According to HSE, intermetallic TaRu₅Al₄ in P4/mmm has a bulk modulus B0 of 234 GPa. According to PET-MAD-S 1.6 (machine-learned potential), intermetallic ZrCuInAl in Pmmm has a bulk modulus B0 of 101 GPa. At the HSE level, Mg₂Zn₄SeS₄Te in P3 shows a bulk modulus B0 of 61 GPa. At the Stillinger-Weber (force field) level, Hg₂Zn₂Se₃Te in C2 shows a bulk modulus B0 of 59 GPa. According to GGA-PBEsol, InAl₄N₄As in R3m has a bulk modulus B0 of 135 GPa. At the vdW-DF2 level, Rb₂AsOF₅ in I4mm shows a bulk modulus B0 of 21 GPa. According to PET-MAD-S 1.6+D3(BJ) (machine-learned potential), ordered Zn₀.₂₅Cd₀.₇₅At₂ in P3̄m1 has a bulk modulus B0 of 19 GPa. According to SevenNet-l3i5 (machine-learned potential), Ga7P6Sb in R3m has a bulk modulus B0 of 67 GPa. According to GGA-PBEsol, MgCdMn4Te6 in P3m1 (remark: not the ground state) has a bulk modulus B0 of 39 GPa. At the PET-OMAD-S (machine-learned potential) level, Ti3InN in Pmmm shows a bulk modulus B0 of 124 GPa. At the PET-MAD-S 1.6 (machine-learned potential) level, PbGe₂F₆ in C2/m shows a bulk modulus B0 of 29 GPa. At the HSE level, Ti2NiAl8 in P4/mmm shows a bulk modulus B0 of 117 GPa. According to vdW-DF3-opt1, MgLaNO in P4/mmm has a bulk modulus B0 of 126 GPa. According to GGA-PBEsol, Na2BaPtO4 in I-4m2 has a bulk modulus B0 of 66 GPa. At the HSE level, intermetallic Ti₃FeIrGa₃ in P6̄ shows a bulk modulus B0 of 161 GPa. At the MACE-MPA-0 (machine-learned potential) level, L12 Ni₃Pd shows a bulk modulus B0 of 193 GPa. According to r²SCAN, intermetallic PtAg₃ in P4/mmm has a bulk modulus B0 of 134 GPa. At the MACE-MPA-0 (machine-learned potential) level, Sc4TiC4 in I4/m shows a bulk modulus B0 of 131 GPa. According to PET-OMat-S (machine-learned potential), ScIr2AuB2 in Cmmm has a bulk modulus B0 of 206 GPa. According to GGA-PBEsol, Y₆InGa₂P₃ (yttrium indium gallium phosphide) in C2/m has a bulk modulus B0 of 69 GPa. According to HSE, intermetallic Na₅Al₂ in R3̄m has a bulk modulus B0 of 17 GPa. At the GGA-PBEsol level, SrCa3Se4 in Pm-3m shows a bulk modulus B0 of 50 GPa. At the r²SCAN level, FeRuB₂ (iron ruthenium boride) in Imm2 shows a bulk modulus B0 of 292 GPa. According to GGA-PBEsol, RbIrSe₂ (rubidium iridium selenide) in R3̄m has a bulk modulus B0 of 63 GPa.